[DFT (LDA)] rhombohedral GeBiGaTe4 (No. 160) (remark: doubtful: it includes the strain energy of another functional's geometry): formation energy = -0.15 eV per atom
[DFT-r2SCAN] tetragonal SrAg5In (No. 119), (100) facet, 10.8 Å film: surface energy = 0.84 J/m²
[DFT-r2SCAN] tetragonal Sr8AuP5 (No. 82), neutral Sr vacancy defect (site 1 of 2), 28-atom cell, from the pure elements: formation energy = 4.21 eV
[optPBE-vdW] Sc3RuCoAl4 (P-6): formation energy = -0.58 eV per atom
[DFT-r2SCAN] Mn3N2 (I4/mmm), Se substituting for N, 1 in 16: density of states within about 0.4 eV of the Fermi level = 0.298 states/eV per atom, spin polarisation near the Fermi level = 1.14 %, net spin moment of the cell = 0.437 μB, largest spin moment on one atom = 3.870 μB
[DFT-r2SCAN] Ti3NbZn8 (P3m1), Ag substituting for Zn (site 1 of 4), 1 in 24: substitution energy = 0.70 eV
[SOGGA] rhombohedral La8Co3Pd (No. 166): formation energy = -0.11 eV per atom
[DFT-HSE06] orthorhombic Ga2AlAsP2 (No. 20): theoretical band gap = 2.12 eV
[DFT-PBEsol] rhombohedral Ti2CGe (No. 166): density of states within about 0.4 eV of the Fermi level = 0.515 states/eV per atom
[vdW-DF-cx] trigonal Cd2HgSeTe2 (No. 156), neutral Hg vacancy defect (site 1 of 2), 36-atom cell, from the pure elements (remark: doubtful: it includes the strain energy of another functional's geometry): formation energy = 1.50 eV
[DFT-r2SCAN] NiPtCu6 (P4/mmm): density of states within about 0.4 eV of the Fermi level = 0.577 states/eV per atom, energy of mixing from PtCu3 and NiCu3 in the Pm-3m structure = 8.312 meV/atom
[DFT-PBEsol] cubic MgAuSb (No. 216), (110) facet, 6.8 Å film: theoretical band gap = 0.00 eV
[DFT-PBEsol] D03 Fe3Ga (Fm-3m), Si substituting for Fe (next to 8 Fe), 8.33% Si: density of states within about 0.4 eV of the Fermi level = 1.086 states/eV per atom, spin polarisation near the Fermi level = -16.16 %, net spin moment of the cell = 18.27 μB, largest spin moment on one atom = 2.507 μB
[MACE-MPA-0 (machine-learned potential)] In8P5As3 (P3m1), neutral In vacancy (site 3 of 8), 48-atom cell, from the pure elements: formation energy = 2.60 eV
[r2SCAN+D4] cubic SrAuP (No. 198), (001) facet, 9.8 Å film: electron affinity = 3.47 eV
[DFT-HSE06] orthorhombic WRuCu2Al6 (No. 38): theoretical band gap = 0.00 eV
[WC] rhombohedral Ca2Pd3Si (No. 166): density of states within about 0.4 eV of the Fermi level = 0.371 states/eV per atom
[DFT-PBEsol] cubic HoB12 (No. 225): formation energy = -0.24 eV per atom
[HSE12] monoclinic Cd3HgZn4S8 (No. 6), Zn-site Au (site 1 of 4), 1 in 8: theoretical gap between filled and empty levels = 0.000 eV
[DFT (LDA)] trigonal KCrS2 (No. 164), (10-10) facet, 12.4 Å film: largest spin moment on one atom = 2.934 μB
[DFT-PBEsol] Au3In3Sn2, film with its surfaces parallel to the (110) planes, about 10 Å thick ({110} on the underlying tetragonal axes), with Sb for the outermost In: theoretical band gap = 0.00 eV
[DFT-HSE06] Sr2FeTaO6, (010) film, about 11 Å thick (remark: not the ground state): net magnetic moment = 0.50 μB per atom
[DFT-HSE06] tetragonal CaZnGe2N4 (No. 82): volume = 12.5 Å³ per atom
[HSEsol] rhombohedral Sc4PdNi3 (No. 166), (10-10) facet, 6.5 Å film: density of states within about 0.2 eV of the Fermi level = 0.574 states/eV per atom